Simulation summary

When H_i in a-InGaZnO4 (168-atom sample no. 4) is calculated with r2SCAN meta-GGA (remark: a learned potential made the glass; the activation energy is too high, to judge by measurements), the long-range migration barrier from the deepest site (charge +1) is 1.42 eV.
We ran transition-state theory on PBE0-D3(BJ) on r²SCAN+rVV10 geometries on one NH3 molecule in low-density amorphous SiO2 network (remark: not checked against measurements; the glass is a bond-switching model; may hold only below about 10^2 Pa; uncertain by an order of magnitude or more; a real film may be far more permeable; in some cells the top is approximate, as no saddle converged, or what the saddle joins is unconfirmed, or a lower path may be missing, or one of the path's saddles is unconfirmed, so the barrier may be too low) and found that its log10 of the permeability in mol/(m s Pa) (dilute gas, 25 °C, median over 5 cells) is -13.2.